{"compound": "bare GaN(10-10)", "system": "surface Ga atom (bonded to 3 N, and to O of the adsorbate; level with the adsorbate-free surface's top heavy atom) beside intact adsorbed N2O, coverage 1.01 per nm²", "method": "PBEsol ΔSCF on r²SCAN+rVV10 geometries", "remark": "its lab check passed, but had no case like this", "XPS chemical shift of Ga 2p3/2 from the substrate component [eV]": 0.39}
{"compound": "bare GaAs (110) substrate", "system": "surface Ga atom (bonded to 3 As, and to N of the adsorbate; 0.2 Å below the adsorbate-free surface's top heavy atom) beside intact adsorbed HfCp(NMe2)3, adsorbate coverage of 0.74 per nm²", "method": "r²SCAN ΔSCF on r²SCAN+rVV10 geometries", "remark": "its lab check passed, but had no case like this", "XPS chemical shift of Ga 2p3/2 from the substrate component [eV]": -0.11, "Ga 2p3/2 core-level shift excluding final-state screening, relative to the same line of the substrate [eV]": -0.38, "Ga 2p3/2 core-level shift from the substrate line (final-state part only) [eV]": 0.27}
{"compound": "β-Ga2O3 (010) surface without adsorbates", "system": "surface Ga atom (bonded to 3 O, and to Zn of the adsorbate; 0.1 Å below the adsorbate-free surface's top heavy atom) beside reacted ZnEt2 (split into C2H5Zn (on Ga and O) and C2H5 (on Ga)), adsorbate coverage of 0.73 per nm²", "method": "HSE06 ΔSCF on r²SCAN+rVV10 geometries", "remark": "its lab check passed, but had no case like this; the surface is metastable, as it has a lower form; other products may be lower", "XPS chemical shift of Ga 2p3/2 from the substrate component [eV]": 0.15}
{"compound": "amorphous InGaZnO4 bearing 6.9 OH groups per square nanometer", "system": "surface Ga atom (bonded to 4 O, and to N of the adsorbate; 0.8 Å below the adsorbate-free surface's top heavy atom) beside intact adsorbed Hf(NEtMe)4, adsorbate coverage of 0.43 per nm²", "method": "HSE06 ΔSCF on r²SCAN+rVV10 geometries", "remark": "its lab check passed, but had no case like this; one small patch, and a learned potential made the glass; the surface is metastable, as it has a lower form; at best metastable, as a reacted form is lower", "XPS chemical shift of Ga 2p3/2 from the substrate component [eV]": 0.07}